LiIrSe2 (P-3m1) by DFT (LDA) => B0 72 GPa
SrMg6InGa (P4mm) by DFT-HSE06 => B0 38 GPa
V3W2 (I4/mmm) by DFT-PBEsol => B0 246 GPa
CsRb4F5 (C2/m) by PET-MAD-S 1.6+D3(BJ) (machine-learned potential) => B0 31 GPa
FeRh3Al2 (P4/mmm) by DFT-HSE06 => B0 216 GPa
Zr2TiAg (P4/mmm) by DFT-HSE06 => B0 105 GPa
ordered Ga0.5In0.5S (R3m) by DFT-PBEsol => B0 48 GPa
Cd3Ga3Sb3Se2S (Cm) by MACE-MPA-0 (machine-learned potential) => B0 45 GPa